DFT results

α-cristobalite SiO2(101) with a single-silanol surface concentration of 4.9 × 10¹⁴ cm⁻², reaction O-SiI3* + H → O-SiI2* + HI (ligand's removal by a hydrogen atom; following O-H* + SiI4 → O-SiI3* + HI; the grafted Si is bonded to one O of the surface), 1.63 nm² cell | HSE06-D3(BJ)//r2SCAN+rVV10 with a ωB97M-V cluster correction (remark: not checked against measurements; no saddle was found) | overall barrier Eb (biggest climb from any state to a downstream state, up to and including desorption) 0.42 eV
outward S diffusion at Al-terminated θ-CuAl2(001), 1.4 S atoms/nm², from its most stable site 2.15 to 5 Å deep to that on the surface | RPBE on rescaled rev-vdW-DF2 geometries (remark: not checked against measurements) | overall barrier height excluding zero-point energy 0.54 eV